AsLaS2 in Cm
functional: PET-MAD-S 1.6+D3(BJ) (machine-learned potential)
lowest zone-center optical phonon frequency (negative if imaginary): 50.19 cm-1

NbPt2 in Immm, biaxially strained by +1.6% in the (001) plane
functional: optB88-vdW
lowest zone-center optical phonon frequency (negative if imaginary): 95.50 cm-1

K3NaO10Te4 in Pm
functional: AM05
electron band mass: 1.20 m_e

LuAl in Pm-3m
functional: vdW-DF-C09
single-crystal elastic constant C44: 82.26 GPa
Poisson's ratio (Voigt–Reuss–Hill average): 0.272